First-principles data

| crystal | space group | case | theory | remark | ²⁹Si principal hyperfine coupling constant (smallest in magnitude) [MHz] | ²⁹Si principal hyperfine coupling constant (intermediate in magnitude) [MHz] | ²⁹Si principal hyperfine coupling constant of largest magnitude [MHz] |
|---|---|---|---|---|---|---|---|
| c-silicon | - | Au_Si–Hᵢ center, charge -1, spin 1/2, about C1 symmetry, nucleus: Si with 3 Si at 2.32 to 2.35 Å, 1 Au at 2.45 Å and 1 H at 2.62 Å, with the most spin | HSE06 | the isotropic part lacks core polarization | -83.0 | -84.2 | -165 |
| beta-silicon nitride | P6₃/m | point defect Y_Si, charge 0, spin 1/2, about Cs symmetry, nucleus: Si with 4 N at 1.73 to 1.75 Å, 3.32 Å from the atom with the most spin, mean of 4 alike | HSE06 | the isotropic part lacks core polarization | 3.23 | 4.67 | 4.85 |